Calculations on a neutral Se vacancy in CoSe (space group P-3m1) (36-atom cell, Co-rich) with PET-OMat-S (machine-learned potential) (remark: doubtful: it includes the strain energy of another functional's geometry) yield a formation energy of 5.0 eV.
Calculations on trigonal Cu<sub>7</sub>Ni<sub>2</sub> (space group P-31m, trigonal) with BEEF-vdW yield a density of states within about 0.4 eV of the Fermi level of 0.552 states/eV per atom.
Calculations on In4Al5GaAs8Bi2 (space group C2) with DFT (PBEsol) yield a formation energy of -0.2 eV per atom.
Calculations on Ru2Co3Ni (space group P3m1) with DFT (PBEsol) yield a density of states within about 0.2 eV of the Fermi level of 1.087 states/eV per atom, a spin polarisation near the Fermi level of -23.42 %, a shear modulus (Hill average) of 126.9 GPa, a Young's modulus (Hill average) of 326.9 GPa, an elastic constant C11 of 448.5 GPa and an elastic constant C12 of 185.2 GPa.
Calculations on Hg3STe2 (space group Imm2) with PET-MAD-S 1.6 (machine-learned potential) yield a volume of 32 Å³ per atom.
Calculations on an atomically thin sheet of monoclinic BrISc (space group P2<sub>1</sub>/m, monoclinic) (layer count 2) with DFT-LDA yield a work function of 3.5 eV.
With optB86b-vdW, we obtain for Ta2W2Mo3P7 (space group P3m1) (remark: doubtful) a density of states within about 0.4 eV of the Fermi level of 0.369 states/eV per atom.
Calculations on hexagonal MgYZn(10-10) (space group P-62m, hexagonal) (slab thickness = 12.9 Å) with vdW-DF-cx yield a work function of 2.4 eV.
With HISS, we obtain for tetragonal Ge<sub>2</sub>Rh<sub>2</sub>Sm(100) (space group I4/mmm, tetragonal) (slab thickness = 4.1 Å) a work function of 4.3 eV.
Calculations on a neutral ruthenium monovacancy (site 5 of 8) in orthorhombic MoRu<sub>12</sub>W<sub>3</sub> (space group Pmm2, orthorhombic) (32-atom cell, chemical potentials of the pure elements) with r²SCAN+SOC (remark: doubtful: it includes the strain energy of another functional's geometry) yield a formation energy of 2.7 eV.
With HISS, we obtain for cubic CoGaRuTa(110) (space group F-43m, cubic) (slab thickness = 4.3 Å) (remark: doubtful: it includes the strain energy of another functional's geometry) a surface energy of 2.5 J/m².
Calculations on a neutral chromium-on-tungsten antisite defect in tetragonal Cr<sub>2</sub>NPtW (space group P4/mmm, tetragonal) (supercell of 40 atoms) with DFT (r2SCAN) yield a density of states within about 0.4 eV of the Fermi level of 0.673 states/eV per atom, a spin polarisation near the Fermi level of -0.06 %, a net spin moment of the cell of 2.552 μB and a largest spin moment on one atom of 2.587 μB.
With hybrid DFT (HSE06), we obtain for monoclinic Au<sub>2</sub>CuPd<sub>2</sub>(110) (space group C2/m, monoclinic) (slab thickness = 3.5 Å) a density of states within about 0.2 eV of the Fermi level of 0.263 states/eV per atom.
With vdW-DF-cx, we obtain for tetragonal Co<sub>2</sub>IrRh (space group I-4m2, tetragonal) (remark: doubtful: it includes the strain energy of another functional's geometry) a formation energy of 0.0 eV per atom.
Calculations on tetragonal Al<sub>5</sub>MgSc<sub>4</sub>(110) (space group P4/mmm, tetragonal) (slab thickness = 6.7 Å) with DFT (r2SCAN) yield a density of states within about 0.2 eV of the Fermi level of 0.700 states/eV per atom.
With HSEsol, we obtain for La2In (space group Pnma) a density of states within about 0.4 eV of the Fermi level of 0.892 states/eV per atom.